Crystal & Space group & System & Theory & Remark & Result \\
\hline
intermetallic OsAl & Pm-3m, cubic & missing osmium atom & RPBE + dilute-defect thermodynamics with r2SCAN vibrations & the same calculation in r2SCAN missed its lab check on diffusion in compounds; uses lower magnetic states in which it wasn't relaxed & log10 of the equilibrium concentration per lattice site at 400 °C (stoichiometric crystal) -9.3; log10 of the equilibrium concentration per lattice site at 400 °C (0.2 at.% excess Al) -7.3; log10 of the equilibrium concentration per lattice site at 400 °C (0.2 at.% excess Os) -11.3 \\
intermetallic Al4Ca & I4/mmm, tetragonal & missing aluminum atom, 4-fold site with point symmetry -4m2 & r2SCAN + dilute-defect thermodynamics with r2SCAN vibrations & this method missed its lab check on diffusion in compounds & log10 of the equilibrium concentration per lattice site at 400 °C (stoichiometric crystal) -6.3; log10 of the equilibrium concentration per lattice site at 400 °C (0.2 at.% excess Al) -7.2; log10 of the equilibrium concentration per lattice site at 400 °C (0.2 at.% excess Ca) -3.1 \\
platinum silicide (Pt2Si) & I4/mmm, tetragonal & silicon antisite on the platinum site & RPBE + dilute-defect thermodynamics with r2SCAN vibrations & not checked against measurements & log10 of the equilibrium concentration per lattice site at 400 °C (stoichiometric crystal) -18.8; log10 of the equilibrium concentration per lattice site at 400 °C (0.2 at.% excess Pt) -27.7; log10 of the equilibrium concentration per lattice site at 400 °C (0.2 at.% excess Si) -2.8 \\
intermetallic Al6Re & Cmcm, orthorhombic & rhenium antisite on the aluminum site, ..m site of multiplicity 8 & RPBE + dilute-defect thermodynamics with r2SCAN vibrations & not checked against measurements & log10 of the equilibrium concentration per lattice site at 400 °C (stoichiometric crystal) -20.1; log10 of the equilibrium concentration per lattice site at 400 °C (0.2 at.% excess Al) -27.0; log10 of the equilibrium concentration per lattice site at 400 °C (0.2 at.% excess Re) -10.6 \\
nickel silicide (NiSi) & Pnma, orthorhombic & nickel interstitial, in an interstitial hole (non-split), lowest formation energy among the sites found & r2SCAN + dilute-defect thermodynamics with r2SCAN vibrations & not checked against measurements & log10 of the equilibrium concentration per lattice site at 400 °C (stoichiometric crystal) -9.1; log10 of the equilibrium concentration per lattice site at 400 °C (0.2 at.% excess Ni) -3.8; log10 of the equilibrium concentration per lattice site at 400 °C (0.2 at.% excess Si) -15.4 \\
intermetallic Cu2Al3 & P-3m1, trigonal & aluminum interstitial, in an interstitial hole (non-split), lowest formation energy among the sites found & RPBE + dilute-defect thermodynamics with r2SCAN vibrations & not checked against measurements & log10 of the equilibrium concentration per lattice site at 400 °C (stoichiometric crystal) -6.7; log10 of the equilibrium concentration per lattice site at 400 °C (0.2 at.% excess Al) -6.7; log10 of the equilibrium concentration per lattice site at 400 °C (0.2 at.% excess Cu) -6.7 \\
molybdenum silicide (Mo3Si) & Pm-3n, cubic & missing silicon atom & r2SCAN + dilute-defect thermodynamics with r2SCAN vibrations & this method missed its lab check on diffusion in compounds & log10 of the equilibrium concentration per lattice site at 400 °C (stoichiometric crystal) -22.1; log10 of the equilibrium concentration per lattice site at 400 °C (0.2 at.% excess Mo) -14.6; log10 of the equilibrium concentration per lattice site at 400 °C (0.2 at.% excess Si) -29.5 \\
PdSi & Pnma & interstitial Pd, in an open site, not as a dumbbell, lowest such form found & PBEsol + dilute-defect thermodynamics with r2SCAN vibrations & not checked against measurements & log10 of the equilibrium concentration per lattice site at 400 °C (stoichiometric crystal) -12.6; log10 of the equilibrium concentration per lattice site at 400 °C (0.2 at.% excess Pd) -8.2; log10 of the equilibrium concentration per lattice site at 400 °C (0.2 at.% excess Si) -16.7 \\
tantalum silicide (Ta2Si) & I4/mcm, tetragonal & tantalum antisite on the silicon site & PBEsol + dilute-defect thermodynamics with r2SCAN vibrations & not checked against measurements & log10 of the equilibrium concentration per lattice site at 400 °C (stoichiometric crystal) -22.4; log10 of the equilibrium concentration per lattice site at 400 °C (0.2 at.% excess Si) -37.2; log10 of the equilibrium concentration per lattice site at 400 °C (0.2 at.% excess Ta) -2.7 \\
RhAl & Pm-3m & Rh on Al's site & PBEsol + dilute-defect thermodynamics with r2SCAN vibrations & not checked against measurements & log10 of the equilibrium concentration per lattice site at 400 °C (stoichiometric crystal) -15.3; log10 of the equilibrium concentration per lattice site at 400 °C (0.2 at.% excess Al) -27.3; log10 of the equilibrium concentration per lattice site at 400 °C (0.2 at.% excess Rh) -3.4 \\
intermetallic Mo3Al & Pm-3n, cubic & aluminum interstitial, in an interstitial hole (non-split), lowest formation energy among the sites found & r2SCAN + dilute-defect thermodynamics with r2SCAN vibrations & not checked against measurements & log10 of the equilibrium concentration per lattice site at 400 °C (stoichiometric crystal) -49.3; log10 of the equilibrium concentration per lattice site at 400 °C (0.2 at.% excess Al) -44.3; log10 of the equilibrium concentration per lattice site at 400 °C (0.2 at.% excess Mo) -54.3 \\
molybdenum silicide (Mo5Si3) & I4/mcm, tetragonal & missing molybdenum atom, site of multiplicity 16 and site symmetry m.. & RPBE + dilute-defect thermodynamics with r2SCAN vibrations & the same calculation in r2SCAN missed its lab check on diffusion in compounds & log10 of the equilibrium concentration per lattice site at 400 °C (stoichiometric crystal) -12.8; log10 of the equilibrium concentration per lattice site at 400 °C (0.2 at.% excess Mo) -14.8; log10 of the equilibrium concentration per lattice site at 400 °C (0.2 at.% excess Si) -10.4 \\